When a Ga atom (bonded to 4 O; 3.54 Å from the defect) at an O vacancy (charge +2; the missing O was bonded to 3 In and 1 Ga; nearest metals In at 2.2 Å, In at 2.3 Å, Ga at 2.3 Å, In at 2.7 Å and In at 3.4 Å) in amorphous InGaZnO<sub>4</sub> quenched at 270 K/ps is calculated with DFT-r2SCAN (remark: such values missed their lab check; a learned potential made the glass; the structure isn't a minimum in HSE06), the ⁷¹Ga quadrupolar coupling constant C_Q is -17.3 MHz and the asymmetry parameter of the nuclear quadrupole interaction is 0.68.
We ran ωB97M-V//ωB97X-D3(BJ) on gaseous Rh(O2CH) (name: (formato)rhodium) and found that its Rh 4d component of the MO emptied upon vertical ionization is 96 %, its O 2p component of the MO emptied upon vertical ionization is 4 % and its r<sub>rms</sub> (ionized orbital, vertical ionization) is 1.0 Å.
When the aq. reaction forming GeFCl(OH)2 plus Ge(OH)4 from HCl plus Ge(OH)3(OGeF(OH)2) (1 mol dm⁻³ in pure water, undissociated forms, no explicit solvent) is calculated with LC-ωPBE-D3(BJ)/SMD//B3LYP-D4 (remark: checked against only a few measurements), the Gibbs free energy of reaction at 25 °C is -27.5 kJ/mol.
When an O atom (of a hydroxyl; neighbours Ga at 1.83 Å (which has 4 O), Ga at 1.93 Å (5 O); H at 1.019 Å; 1.02 Å from the defect) at interstitial H (charge -1; as a hydroxyl; nearest metals Ga at 2.2 Å, Ga at 2.7 Å, Ga at 3.0 Å, Ga at 3.2 Å and Ga at 3.3 Å) in amorphous Ga2O3 is calculated with HSE06 ΔSCF on r²SCAN geometries (remark: a learned potential made the glass; metals trap two of the electrons, and in HSE06 such forms are almost never as stable as charge +1; includes a lasting rearrangement of the glass; without the cell's charged background, about 0.2 eV higher per unit of positive charge), the O 1s core-level binding energy shift relative to the O average in the defect-free film is 0.78 eV.